At the r2SCAN level, Ga₃NiSc₂ (No. 8) shows a Bader volume averaged over Sc sites of 11.6 Å^3, a Bader volume averaged over Ni sites of 17.8 Å^3 and a Bader volume averaged over Ga sites of 19.7 Å^3.
According to r2SCAN+rVV10, C26H36N2O6P2 (P-1) has a Bader volume averaged over C sites of 9.3 Å^3, a Bader volume averaged over H sites of 6.6 Å^3, a Bader volume averaged over P sites of 3.1 Å^3, a Bader volume averaged over O sites of 16.6 Å^3 and a Bader volume averaged over N sites of 12.1 Å^3.
At the r2SCAN level, Y2TaNi9 (P4/mmm) shows a Bader volume averaged over Y sites of 12.7 Å^3, a Bader volume averaged over Ta sites of 12.7 Å^3 and a Bader volume averaged over Ni sites of 13.5 Å^3.
At the r2SCAN level, PbGe4Se5 (C2/m) shows a Bader volume averaged over Pb sites of 24.6 Å^3, a Bader volume averaged over Ge sites of 18.6 Å^3 and a Bader volume averaged over Se sites of 27.7 Å^3.
According to r2SCAN, Ca₄CuGa₃ (No. 25) has a Bader volume averaged over Ca sites of 16.3 Å^3, a Bader volume averaged over Cu sites of 32.2 Å^3 and a Bader volume averaged over Ga sites of 35.8 Å^3.
According to r2SCAN, Ag₁₆Al₇Y₆ (No. 225) has a Bader volume averaged over Y sites of 17.8 Å^3, a Bader volume averaged over Ag sites of 22.8 Å^3 and a Bader volume averaged over Al sites of 12.4 Å^3.
According to r2SCAN, Be₂H₈LaNa (No. 147) has a Bader volume averaged over Na sites of 10.2 Å^3, a Bader volume averaged over La sites of 20.1 Å^3, a Bader volume averaged over Be sites of 2.1 Å^3 and a Bader volume averaged over H sites of 12.1 Å^3.
According to r2SCAN+rVV10, Tl2NbSCl5 (I4mm) has a Bader volume averaged over Tl sites of 29.4 Å^3, a Bader volume averaged over Nb sites of 11.2 Å^3, a Bader volume averaged over S sites of 28.3 Å^3 and a Bader volume averaged over Cl sites of 27.3 Å^3.
According to r2SCAN+rVV10, Bi₂CsS₄ (No. 2) has a Bader volume averaged over Cs sites of 35.5 Å^3, a Bader volume averaged over Bi sites of 22.7 Å^3 and a Bader volume averaged over S sites of 30.7 Å^3.
At the r2SCAN level, half-Heusler NiSbZr shows a Bader volume averaged over Zr sites of 15.2 Å^3, a Bader volume averaged over Ni sites of 15.3 Å^3 and a Bader volume averaged over Sb sites of 26.7 Å^3.
At the r2SCAN level, Ni₉ScV₂ (No. 123) shows a Bader volume averaged over Sc sites of 9.2 Å^3, a Bader volume averaged over V sites of 9.2 Å^3 and a Bader volume averaged over Ni sites of 12.1 Å^3.
According to r2SCAN, Ru₃Sc₄Si (No. 123) has a Bader volume averaged over Sc sites of 10.2 Å^3, a Bader volume averaged over Ru sites of 23.2 Å^3 and a Bader volume averaged over Si sites of 22.4 Å^3.
According to r2SCAN, Au₅Si₃Sr₂ (No. 72) has a Bader volume averaged over Sr sites of 18.1 Å^3, a Bader volume averaged over Au sites of 24.7 Å^3 and a Bader volume averaged over Si sites of 15.7 Å^3.
At the r2SCAN level, Ba₂Ga₂Pd₃ (No. 12) shows a Bader volume averaged over Ba sites of 28.3 Å^3, a Bader volume averaged over Pd sites of 24.3 Å^3 and a Bader volume averaged over Ga sites of 19.2 Å^3.
According to r2SCAN, SrAgGaGe2 (I-4m2) has a Bader volume averaged over Sr sites of 19.4 Å^3, a Bader volume averaged over Ag sites of 21.9 Å^3, a Bader volume averaged over Ga sites of 19.6 Å^3 and a Bader volume averaged over Ge sites of 23.6 Å^3.
At the r2SCAN level, In₄Pd₃Ru (No. 123) shows a Bader volume averaged over Ru sites of 18.2 Å^3, a Bader volume averaged over Pd sites of 18.4 Å^3 and a Bader volume averaged over In sites of 15.9 Å^3.
According to r2SCAN, FeNiSi (Pnma) has a Bader volume averaged over Fe sites of 10.9 Å^3, a Bader volume averaged over Ni sites of 11.7 Å^3 and a Bader volume averaged over Si sites of 11.5 Å^3.
At the r2SCAN level, O₂Si (No. 1) shows a Bader volume averaged over Si sites of 2.7 Å^3 and a Bader volume averaged over O sites of 18.9 Å^3.
At the r2SCAN level, RbCmP4O12 (C2/c) shows a Bader volume averaged over Rb sites of 26.8 Å^3, a Bader basin volume averaged over Cm sites of 16.6 Å^3, a Bader volume averaged over P sites of 2.9 Å^3 and a Bader volume averaged over O sites of 16.2 Å^3.
According to r2SCAN, Cu₂GdO₂ScSe₂ (No. 99) has a Bader volume averaged over Gd sites of 15.0 Å^3, a Bader volume averaged over Cu sites of 12.9 Å^3, a Bader volume averaged over Sc sites of 10.0 Å^3, a Bader volume averaged over O sites of 12.1 Å^3 and a Bader volume averaged over Se sites of 25.6 Å^3.
At the r2SCAN level, FePPd₅ (No. 123) shows a Bader volume averaged over Fe sites of 11.1 Å^3, a Bader volume averaged over Pd sites of 15.9 Å^3 and a Bader volume averaged over P sites of 12.3 Å^3.
According to r2SCAN, GeS₅ScSr₂ (No. 36) has a Bader volume averaged over Sr sites of 18.9 Å^3, a Bader volume averaged over Sc sites of 10.7 Å^3, a Bader volume averaged over Ge sites of 14.4 Å^3 and a Bader volume averaged over S sites of 29.6 Å^3.
According to r2SCAN+rVV10, C₃₆H₃₄O₂ (No. 2) has a Bader volume averaged over C sites of 10.4 Å^3, a Bader volume averaged over H sites of 6.7 Å^3 and a Bader volume averaged over O sites of 13.2 Å^3.
At the r2SCAN level, Ca₂PdPt₄Si₃ (No. 115) shows a Bader volume averaged over Ca sites of 12.7 Å^3, a Bader volume averaged over Pd sites of 17.9 Å^3, a Bader volume averaged over Pt sites of 23.9 Å^3 and a Bader volume averaged over Si sites of 12.6 Å^3.